DFT results

formula; space group; theory; remark; me* [m_e]
RhKS2; R-3m, No. 166; r2SCAN; doubtful: the gap is so narrow that the bands may be inverted; 0.40
Ga2MgO4; Cmcm, No. 63; r²SCAN+D4; -; 0.29
Ta2ZnO6; C2/m, No. 12; HSE06; -; 0.88
Y3O4Br; P4/mmm, No. 123; PBEsol; -; 0.40